PET-OMat-S (machine-learned potential) gives the (100) surface of WSnO4 in Cmmm (6.8 Å film) a surface energy of 1.30 J/m².

GGA-PBE predicts that the (11-20) surface of NiAuSn2 in P-3m1 (6.3 Å film) has a mean distance to the nearest neighbour of 2.604 Å, a distance between the film's outermost nuclei of 4.149 Å and a shortest distance between two atoms of 2.556 Å.

PW91 predicts that a vanadium dopant on a Ti site in Hf2TiC3 in P2/m (sublattice concentration 1/4) has a density of states within about 0.4 eV of the Fermi level of 0.196 states/eV per atom.

PET-MAD-S 1.6 (machine-learned potential) gives Na2AgAs in Cmcm a formation energy of -0.48 eV per atom.

r²SCAN predicts that V_Ga^{0} in Li3Ga2 in R-3m (Ga-rich environment, 35 atoms per supercell) (remark: doubtful: it includes the strain energy of another functional's geometry) has a formation energy of 1.39 eV.

PBE+D3(BJ) gives MnReS4 in P-1 (remark: doubtful) a mean electron effective mass of 3.04 electron masses.

rev-vdW-DF2 predicts that P_Se (site 2 of 4) in Hf3ZrSe8 in P2/m (sublattice concentration 1/16) has a substitution energy of 1.75 eV.

GGA-PBEsol gives a VNbO4(100) slab in Imm2 (8.0 Å thin film) (remark: doubtful) a density of states within about 0.2 eV of the Fermi level of 0.254 states/eV per atom and a spin polarisation near the Fermi level of 99.77 %.

PBE+D3(BJ) gives TaSnSe4 in P2/m a lattice constant a of 5.902 Å, a lattice constant b of 3.628 Å, a lattice constant c of 6.765 Å, a density of 7.058 g/cm³, a β of the conventional cell of 91.25 ° and a mean spacing of the layers of 5.901 Å.

revPBE+D3(BJ) predicts that a sheet of Zn2GeP2Cl2 in C2 (1 ML) has a formation energy of -0.14 eV per atom.

vdW-DF-cx predicts that Sn substituting for Bi (next to 3 Ag, 1 Cu and 10 Li) in Li4AgCuBi2 in R3m (12.5% Sn) has a density of states within about 0.4 eV of the Fermi level of 0.092 states/eV per atom.

rigid-ion Morse (force field) predicts that the (100) surface of MgSiO3 in C2/m (18.8 Å film) has a surface energy of 0.89 J/m².

LDA predicts that WVS2Te2 in P-6m2 has a density of states within about 0.4 eV of the Fermi level of 0.502 states/eV per atom, a spin polarisation near the Fermi level of -10.52 % and a largest spin moment on one atom of 0.421 μB.

PET-MAD-S 1.6 (machine-learned potential) predicts that a sheet of Sn3GeS2Se6 has a formation energy of -0.34 eV per atom.

GGA-PBEsol predicts that the (110) surface of CrFeRh2 in Pmmm (4.2 Å film) (remark: doubtful) has a mean distance to the nearest neighbour of 2.475 Å, a distance between the film's outermost nuclei of 2.093 Å and a shortest distance between two atoms of 2.474 Å.

LDA predicts that vacancy-ordered double perovskite K2TiCl6 has a formation energy of -2.14 eV per atom. In the lab, it shows a formation enthalpy of -1747 kJ/mol.